Within r²SCAN+rVV10, a free-standing (-111) slab of monoclinic (P21/c) ZrO2 with 6 cation layers (bare, doped with 2 Al for Zr and 1 O vacancy per 44 Å² cell, dopants in the outermost cation layer) (remark: not checked against measurements) is found to have an E_sol(Al) w.r.t. α-Al₂O₃ and monoclinic ZrO2 of 0.898 eV per Al and a change in E_vac(dopant side) − E_vac(far side) due to doping of 0.11 eV.
a free-standing (001) film of 6 cation layers cut from polar orthorhombic (Pca21) HfO2 (polar axis c, 1×2 cell, with 2 × (OH⁻ added on the positive face and H⁺ added on the negative face), doped with 1 Al for Hf and 1 F for O per 52 Å² cell, dopants in the middle layers) was studied in r²SCAN+rVV10 (remark: not checked against measurements), where its solution energy (taking up corundum and HF and giving off monoclinic HfO2 and H2O) equals 0.005 eV per Al.